DFT results

At the transition-state theory on rev-vdW-DF2//r²SCAN+rVV10 level, the reaction Hf(NMe2)4 → C8H23HfN4* + H* (by C-H scission; Hf(NMe2)4 = tetrakis(dimethylamido)hafnium) at a full inhibitor layer of FC6H4NH2 (bound by FC6H4NH2 → C6H5NF* + ½ H2; 2.7 per nm²), less one molecule per cell, on bare W(110) (1.48 nm² cell, gas at 10 Pa) (remark: not checked against measurements; assumes that the H is carried off; with estimated vibrations) shows a log10 of the net rate per site in s⁻¹ at 150 °C, ignoring competing reactions of 2.4, a log10 of the net rate per site in s⁻¹ at 250 °C, ignoring competing reactions of 0.6 and a log10 of the net rate per site in s⁻¹ at 350 °C, ignoring competing reactions of -0.5.

At the transition-state theory on r²SCAN+rVV10 level, the reaction [C6H6N]H* + Hf(NMe2)4 → [C6H6N]Hf(NMe2)3* + HNMe2 (Hf(NMe2)4 = tetrakis(dimethylamido)hafnium) at a full inhibitor layer of aniline (bound by aniline → aniline*; 0.9 per nm²) on amorphous Al2O3 with 7.2 F per nm² (1.11 nm² cell, gas at 10 Pa) (remark: not checked against measurements; one patch of a glass that a learned potential made; the slab has a lower form; with estimated vibrations) shows a −k_B d ln k_des/d(1/T) of the gaseous product at 250 °C of 0.92 eV, a log₁₀ of the Arrhenius prefactor for desorption of the gaseous reaction product, in s⁻¹, at 250 °C of 16.3 and a log10(k_des/s⁻¹) of the gaseous product at 250 °C of 7.4.

At the r²SCAN+rVV10 level, the reaction Ru(dmbd)(CO)3 → Ru(dmbd)(CO)2* + CO (Ru(dmbd)(CO)3 = tricarbonyl(2,3-dimethylbutadiene)ruthenium) on a-HfO2 with 6.7 F/nm² (A = 1.19 nm² per cell) (remark: one patch of a glass that a learned potential made; the slab has a lower form) shows a q_Bader of the reacting F atom at the transition state of -0.79 e, a q_Bader of the reacting Ru atom at the transition state of 0.77 e and a q_Bader of the reacting C atom at the transition state of 1.04 e.

According to transition-state theory on r²SCAN+rVV10, dicarbonyl(cyclopentadienyl)cobalt adsorbed on a full inhibitor layer of (dimethylamino)trimethylsilane (bound by SiMe3(NMe2) → SiC5H14N* + ½ H2; 2.0 per nm²), less one molecule per cell, on pristine Co(0001) (10 Pa gas pressure, 1.47 nm² cell) (remark: not checked against measurements; with estimated vibrations) has a log10 of the equilibrium fractional coverage of the molecular (non-dissociated) precursor state at 250 °C, ignoring its reactions of 0.0.

At the r²SCAN+rVV10 level, RuO4 adsorbed on a full inhibitor layer of methanethiol (bound by MeSH → CH3S* + ½ H2; 6.2 per nm²) on bare TiN(100) (1.78 nm² cell) (remark: not checked against measurements) shows a molecular adsorption energy (negative if bound) of -2.23 eV.

According to transition-state theory on HSE06-D3(BJ)//r²SCAN+rVV10, the reaction O-H* + RuCp2 → O-Ru(C5H5)* + CpH (RuCp2 = bis(cyclopentadienyl)ruthenium) on dried amorphous SiO2, with strained, exposed Si and 1.4 free OH per nm² (1.45 nm² cell, gas at 10 Pa) (remark: not checked against measurements; one patch of a glass that a learned potential made; the slab has a lower form) has a −k_B d ln k_des/d(1/T) of the gaseous product at 250 °C of 1.36 eV and a log10(k_des/s⁻¹) of the gaseous product at 250 °C of 5.4.

According to transition-state theory on HSE06-D3(BJ)//r²SCAN+rVV10, H2 adsorbed on Si(100)-(2×1), with one H on each dimer atom, carrying the product of Si-H* + Ru(EtCp)(dmpd) → Si-Ru(EtCp)* + Hdmpd (10 Pa gas pressure, 1.18 nm² cell) (remark: not checked against measurements; the reference surface relaxed to a lower form) has a log10 of the equilibrium fractional coverage of the molecular (non-dissociated) precursor state at 250 °C, ignoring its reactions of -4.6.

At the rev-vdW-DF2//r²SCAN+rVV10 level, the reaction [C8H18O3P]H* + Ru(EtCp)2 → [C8H18O3P]Ru(EtCp)* + EtCpH (Ru(EtCp)2 = bis(ethylcyclopentadienyl)ruthenium) at a full inhibitor layer of octylphosphonic acid (bound by OctPO3H2 → PC8H18O3* + ½ H2; 5.7 per nm²), less one molecule per cell, on pristine Ru(0001) (A = 1.57 nm² per cell) (remark: not checked against measurements; a higher saddle may lie on the way; an inhibitor lifts off the surface, over an unknown barrier; an unconfirmed saddle; the reference layer relaxed to a lower form) shows an E_TS − E(separated reactants) of 2.82 eV and a barrier height measured from the adsorbed state of 3.43 eV.

According to rev-vdW-DF2//r²SCAN+rVV10, the reaction [C6H6N]* + Ru(tmm)(CO)3 → [C6H6N]Ru(tmm)(CO)2* + CO (Ru(tmm)(CO)3 = tricarbonyl(trimethylenemethane)ruthenium) at a full inhibitor layer of aniline (bound by aniline + OH* → C6H6N* + H2O; 2.7 per nm²), less one molecule per cell, on amorphous MoO3 with 4.1 OH per nm² (a model of molybdenum's native oxide) (1.46 nm² cell) (remark: not checked against measurements; one patch of a glass that a learned potential made) has an energy change of reaction from isolated reactants to adsorbed products of 0.78 eV and a ΔE_r for non-interacting reactants going to non-interacting products of 0.99 eV.

At the transition-state theory on r²SCAN+rVV10 level, the reaction O-H* + HfCpCl3 → O-HfCl3* + CpH (HfCpCl3 = trichloro(cyclopentadienyl)hafnium) on model Ru native oxide: disordered RuO2 overlayer on Ru(0001), 3.8 OH per nm² (10 Pa gas pressure, 1.57 nm² cell) (remark: this method missed its lab check on sticking probabilities; a structure isn't fully relaxed; includes a change of the surface's moments; one patch of a glass that a learned potential made) shows a log10 of the net rate per site in s⁻¹ at 150 °C, ignoring competing reactions of 1.4, a log10 of the net rate per site in s⁻¹ at 250 °C, ignoring competing reactions of 3.7, a log10 of the net rate per site in s⁻¹ at 350 °C, ignoring competing reactions of 4.0 and a log10 of the net rate per site in s⁻¹ at 450 °C, ignoring competing reactions of 4.0.

According to r²SCAN+rVV10, the reaction [C5H7O2]* + HfCp(OMe)3 → OMe* + [C5H7O2]Hf(C5H5)(OMe)2* (HfCp(OMe)3 = (cyclopentadienyl)trimethoxohafnium) at a full inhibitor layer of acetylacetone (enol) (bound by Hacac → C5H7O2* + ½ H2; 2.7 per nm²) on pristine Cu(111) (A = 1.48 nm² per cell) (remark: not checked against measurements; a product has no bond to the surface, and might desorb) has an energy change of reaction from isolated reactants to adsorbed products of -0.91 eV.

According to transition-state theory on HSE06-D3(BJ)//r²SCAN+rVV10, the reaction HfCl4 → HfCl3* + Cl* at a full inhibitor layer of (dimethylamino)trimethylsilane (bound by SiMe3(NMe2) + H* → SiC3H9* + C2H7N; 2.8 per nm²), less one molecule per cell, on wurtzite CoO(0001) with 5.7 bridging OH per nm² (a model of cobalt's native oxide) (1.40 nm² cell, gas at 10 Pa) (remark: not checked against measurements; with estimated vibrations) has an Arrhenius activation energy for reaction from the adsorbed state (250 °C) of 0.24 eV, a log10 of the first-order rate constant for reaction of the adsorbed species, in s⁻¹, at 250 °C of 10.8, a log10 of the backward rate constant (s⁻¹) at 250 °C of 8.7 and a log₁₀ of the forward reaction rate per surface site (s⁻¹) at 250 °C, back reaction ignored of 4.1.

According to transition-state theory on rev-vdW-DF2//r²SCAN+rVV10, the reaction Ru(PhEt)(Et-chd·H)* + H2 → RuH(PhEt)(Et-chd·H)* + H* (with that H on an atom that held the fragment) on a-TiO2 (OH coverage 4.1 nm⁻²) after O-H(surf) + Ru(PhEt)(Et-chd)(g) → O-Ru(PhEt)(Et-chd·H)(surf) (10 Pa gas pressure, 1.46 nm² cell) (remark: not checked against measurements; a lower path may exist; a product has no bond to the surface, and might desorb; one patch of a glass that a learned potential made; other bonds change too; the precursor's own reaction is doubtful; with estimated vibrations) has a log10 of the backward rate constant (s⁻¹) at 250 °C of 1.6.

At the transition-state theory on ωB97M-V//r²SCAN+rVV10 level, the reaction N-H* + Ir(MeCp)(chd) → N-Ir(MeCp)(chd·H)* (Ir(MeCp)(chd) = (1,3-cyclohexadiene)(methylcyclopentadienyl)iridium) on a-Si3N4 with 4.3 NH2/nm² and 4.3 NH/nm² (10 Pa gas pressure, 1.16 nm² cell) (remark: r2SCAN+rVV10 missed its lab check on sticking probabilities; its edge-sharing tetrahedra may be unusually reactive; one patch of a glass that a learned potential made; the product can fall back, so it assumes a further step that takes 1 s; the saddle may be that of another motion; the slab has a lower form; with estimated vibrations) shows a log10 of the net rate per site in s⁻¹ at 150 °C, ignoring competing reactions of -17.0, a log10 of the net rate per site in s⁻¹ at 250 °C, ignoring competing reactions of -16.2, a log10 of the net rate per site in s⁻¹ at 350 °C, ignoring competing reactions of -16.1 and a log10 of the net rate per site in s⁻¹ at 450 °C, ignoring competing reactions of -16.0.

According to r²SCAN+rVV10, H2 adsorbed on Cu2O(100) with 5.6 bridging OH per nm² (a model of copper's native oxide), carrying the product of CoCp(CO)2 → C7H4CoO2* + H* (by C-H scission) (A = 1.43 nm² per cell) (remark: not checked against measurements; the precursor's own reaction is doubtful) has a molecular adsorption energy (negative if bound) of -0.10 eV.